DFT results

With r²SCAN, we obtain for Rb3Se2S (space group P-62m, no. 189) a K_0 of 16 GPa.
Calculations on Fe7GaAl4(10-14) (space group P-3m1, no. 164) with r²SCAN yield an E_vac − E_F of 4.64 eV.
With Boltzmann equation in r2SCAN+U, we obtain for Cr2SiO4 (space group Fddd, no. 70) a κ_C/(κ_P + κ_C) at T = 300 K (r2SCAN+U phonon BTE) of 3.44 % and an average frequency-normalised phonon broadening at 300 K at the r2SCAN+U level of 1.4 %.
Calculations on CsAuCl4(10-1) (space group C2/c, no. 15) with r2SCAN+rVV10 yield a surface energy σ of 0.17 J/m^2.
With r²SCAN, we obtain for La4P3S (space group Cmmm, no. 65) a magnetic moment per atom of 0.00 μ_B/atom.
With HSE06, we obtain for LuBiTe3 (space group R3m, no. 160) a theoretical minimum direct band gap of 1.42 eV.
Calculations on Zr5In4Al (space group P4/mmm, no. 123) with r²SCAN yield a K_0 of 102 GPa.
With r²SCAN, we obtain for α-PbO2 (space group Pbcn, no. 60) a magnetic moment per atom of 0.00 μ_B/atom.
With anisotropic Eliashberg theory in r2SCAN, we obtain for TiZnAl2 (space group P4/mmm, no. 123) a T_c (anisotropic Eliashberg, r2SCAN, any SOC correction included) of 0.0 K.
With r²SCAN, we obtain for Nb5GeB2(102) (space group I4/mcm, no. 140) an E_vac − E_F of 4.01 eV.
Calculations on TaRh2 (space group Pnma, no. 62) with r²SCAN yield a formation enthalpy of -0.62 eV per atom.
Calculations on BaSn2O5 (space group Pbam, no. 55) with r²SCAN yield an atomic volume of 15.0 Å^3/atom.
With r2SCAN+rVV10, we obtain for Cu2HgSnTe3S (space group Cm, no. 8) a shear modulus μ of 21 GPa and a modulus of elasticity of 55 GPa.
Calculations on CuGa2AsTe2 (space group I-4m2, no. 119) with HSE06 yield a theoretical VBM–CBM gap of 0.94 eV.
Calculations on Cu2MgGeTe4 (space group I-42m) with r²SCAN yield an atomic volume of 28.5 Å^3/atom.
Calculations on the (20-21) surface of Co3InSn2 (space group P6/mmm) with PBEsol yield an E_vac − E_F of 4.53 eV.
With r2SCAN+rVV10, we obtain for CsSn6Te8 (space group C2/m, no. 12) an unscreened plasma frequency along a of 0.60 eV, an ω_p,b of 2.45 eV, a c-axis plasma energy ħω_p of 2.89 eV and a plasma frequency maximized over polarization directions of 2.89 eV.
Calculations on BeP2 (space group C2/c, no. 15) with r2SCAN+rVV10 yield an atomic volume of 15.7 Å^3/atom.
Calculations on BeSnP2 (space group I-42d) (temperature: 300, bands: hse06, carriers: holes, doping: 19) with AMSET (r2SCAN's bands fitted to HSE06's, with spin-orbit coupling) yield an AMSET thermopower at 300 K for 10¹⁹ cm⁻³ hole doping of 264 μV K⁻¹, a p-type PF_max (AMSET, 300 K) of 30.5 μW/(cm K²), a peak thermoelectric power factor (PF) for holes along the most favorable axis calculated with AMSET at 300 K of 30.9 μW/(cm K²), a p-type power factor anisotropy at 300 K (AMSET, best-axis peak over worst-axis value at the same doping) of 1.0 and a peak p-type ZT at 300 K with an assumed lattice thermal conductivity of 0.48.
With r²SCAN, we obtain for Sc2Ti2N3 (space group C2/m, no. 12) a formation enthalpy of -1.83 eV per atom.
Calculations on SrGaTaO5 (space group C2/c, no. 15) with r2SCAN with the gap of HSE06, with independent particles yield an Im(ñ) of the film at 193 nm of 0.80 and a refractive index n of the film at 193 nm of 2.92.
Calculations on Sc3Rh2Ge3 (space group Cmcm) with r²SCAN yield a shear modulus μ of 48 GPa and a modulus of elasticity of 129 GPa.
With DD-r2SCANH with spin-orbit coupling, we obtain for Ba2HfO4 (space group I4/mmm, no. 139) a theoretical VBM–CBM gap of 5.78 eV.
With HSE06, we obtain for CuGeAsS (space group R3m) a theoretical minimum direct band gap of 0.34 eV, a theoretical band gap in the presence of spin-orbit coupling of 0.34 eV, a crystallographic density D_x of 4.97 g/cm³ and an energy relative to competing phases of -32 meV per atom.
With r2SCAN+rVV10, we obtain for the (103) surface of Sc5Pd4Si6 (space group Immm) a surface energy σ of 1.87 J/m^2.
With perturbation theory (r2SCAN), we obtain for half-Heusler HfNiSn an AMSET input high-frequency relative permittivity of 18.4.
With r2SCAN+U, we obtain for Ni4TiGeO8 (space group R3m, no. 160) a magnetic moment per atom of 0.00 μ_B/atom.
With r²SCAN, we obtain for GdFe2Si2 (space group I4/mmm, no. 139) an atomic volume of 15.8 Å^3/atom.
With DD-r2SCANH with spin-orbit coupling, we obtain for Na3AlAs2 (space group Ibam, no. 72) a theoretical VBM–CBM gap of 2.24 eV.
With HSE06 with spin-orbit coupling, on the junction's k-mesh, we obtain for SrS3 (space group Aea2, no. 41) a theoretical E_g of the junction material (with SOC) of 2.02 eV.
With PBEsol with ACBN0's U's, we obtain for MgZn3Se4 (space group I-42m) an average ACBN0 Hubbard U on the p orbitals of the most electronegative anion of 4.8 eV.
With HSE06, we obtain for Cd2SeS (space group P3m1) a theoretical VBM–CBM gap of 1.73 eV.